First-principles data

PBEsol on HSE06 geometries run on zinc-blende GaAs (F-43m), Cl on As's site, charge +1, spin 1/2, about C3v symmetry, nucleus: As with 4 Ga at 2.45 Å, 6.16 Å from the atom with the most spin, mean of 3 alike (remark: this charge is never the stable one) finished: ⁷⁵As NQCC = 1.23 MHz, Voronoi atomic spin population ρ = 0.019 electrons